Simulation summary

[GGA-PBE] HfZrCN (space group P1): formation energy = -1.2 eV/atom